DFT results

When an O atom (bonded to 3 Al at 1.79 to 1.94 Å; 6.4 Å from the defect's centre; 2.8 Å into the amorphous Al2O3 from the interface) at an O vacancy with added 2 H (charge 0; 0.2 Å into the Si from the interface) in a stack of Si(001)–Al<sub>2</sub>O<sub>3</sub> interface is calculated with HSE (remark: one small model of the interface; includes a wider rearrangement of the stack), the O IAO charge (ground state) is -0.89 e. When an O atom (bonded to 2 Si at 1.65 Å with an angle of 164°; 2.6 Å from the defect's centre; 2.4 Å into the amorphous SiO2 from the interface at the Si face (0001) of 4H-SiC) at a Si dangling bond (backed by three C) with added SH (charge +1; spin moment 1 μB; 0.7 Å into the amorphous SiO2 from the interface at the Si face (0001) of 4H-SiC) in a stack of SiO<sub>2</sub>/4H-SiC (polar faces) is calculated with HSE (remark: one small model of the interface), the O IAO charge (ground state) is -0.87 e.